Al2In3P2As3(010) surface in No. 8, 8.3 Å film
functional: HSE06@PBE
theoretical lowest direct band-gap energy E_dir: 2.096 eV

Th4O4SeS3 in No. 107
functional: DFT (PBEsol)
remark: doubtful
static relative permittivity: 25.0

H4MnO2Br2 in No. 12
functional: DFT (PBE)
ρ: 2.854 g/cm3
mean nearest-neighbour distance: 1.424 Å
lattice parameter along the a axis: 8.541 Å
unit-cell parameter b: 8.991 Å
unit cell dimension c: 3.945 Å
∠(a, c) of the conventional cell: 105.6 °
measured: density 3.102 g/cm³ (single crystal, 298 K, X-ray density, X-ray Weissenberg)

Bi2OSe2, neutral selenium vacancy defect (4-fold site) in a sheet, 20-atom cell, from the pure elements
functional: DFT (PBE)
ΔE_f: 1.03 eV